sulfur replacing aluminum at a Σ5 (210)[001] symmetrical tilt boundary in CsCl-structured NiAl, solute coverage 1.36 atoms/nm² by r2SCAN -> smallest distance between an sulfur atom and any nickel atom 2.22 angstrom, Q_Bader of solute S -0.80 e, additional expansion perpendicular to the boundary plane vs. the clean boundary -0.01 angstrom